Q: What does r2SCAN+rVV10 give for Sr2NdO3 (Immm, orthorhombic)?
A: The width of the transparency window above the lowest plasmon is 2.40 eV, the width of the photon-energy interval showing hyperbolic behaviour is 0.00 eV, the CIELAB chroma is 93, the perceptual lightness L* is 70, the a* value is 11 and the b* is 92.

Q: What does r2SCAN+rVV10 give for half-Heusler FeZrTe?
A: The mass per unit volume is 8.28 g/cm3, the signed distance to the hull of all other phases (positive above) is 254 meV/atom and the cohesive energy Ec is 4.91 eV/atom.

Task: estimate the hybrid DFT (HSE06) result for chalcopyrite-type ZnGeP2.
Answer: calculated electronic band gap 1.9 eV
Experiment gives it a band gap of 2.2 eV (chalcopyrite, 298 K).

Task: estimate the Meep, on r2SCAN result for Ta2W3Si10 (Cccm, orthorhombic).
Answer: wire-grid polarisation extinction ratio for 365 nm light 53.2 dB and wire-grid polarizer transmittance at 365 nm 55 %